Calculated properties

Within r²SCAN on r²SCAN+rVV10 geometries, a surface Al atom (bonded to 8 Al, and to C of the adsorbate; 0.2 Å above the adsorbate-free surface's top heavy atom; one of 2 alike) beside the adsorbed product of the step Me* → CH2* + H* (earlier: Me is adsorbed alone) on bare Al(111) surface (surface coverage 0.91 nm⁻²) (remark: the product may have lower forms) is found to have an initial-state Bader charge of Al (no core hole) of 0.87 e, a final-state Bader charge of Al, including the core-hole charge of -0.48 e and a range of initial-state Al 2p3/2 core-level shifts among like atoms (max − min) of 0.17 eV.
An Al atom (in C2H5Al; bonded to C, and to 3 O of the surface) of the adsorbed product of the step O-H* + O-AlEt2* → (O)2AlEt* + C2H6 (earlier: AlEt3 monomer binds at O-H and loses Et as C2H6) on amorphous InGaZnO4 with 6.9 OH per nm² (coverage 0.86 per nm²) was studied in r²SCAN on r²SCAN+rVV10 geometries (remark: one small patch, and a learned potential made the glass; the surface is metastable, as it has a lower form; the product may have lower forms), where its initial-state Bader charge of Al (no core hole) equals 2.41 e, its final-state Bader charge of Al, including the core-hole charge equals 2.69 e and its change in adsorbate Bader electron population from the ground state to the core-hole state (overestimates electron transfer) equals 0.41.
An Al atom (in CH3AlClO3; bonded to C and Cl, and to 3 O of the surface) of the adsorbed product of the step O-AlMeCl* + O3 → O-AlCl(CH2-OOOH)* (earlier: AlMe2Cl monomer binds at O-H and loses Me as CH4) on hydroxylated (0001) surface of α-Al2O3 with a bridging OH density of 15.3 nm⁻² (surface coverage 0.73 nm⁻²) was studied in r²SCAN on r²SCAN+rVV10 geometries (remark: the product may have lower forms), where its initial-state Bader charge of Al (no core hole) equals 2.43 e, its final-state Bader charge of Al, including the core-hole charge equals 2.66 e and its change in adsorbate Bader electron population from the ground state to the core-hole state (overestimates electron transfer) equals 0.32.
Be incorporated on the Al sublattice (Be_Al) in AlN (charge -1, atom: Al with 4 N at 1.86 to 1.93 Å, 3.0 Å from the defect) was studied in r2SCAN, where its ground-state partial charge on aluminum from Bader analysis equals 2.40 e and its shift in the QTAIM atomic charge of Al from its value in the defect-free crystal equals 0.00 e.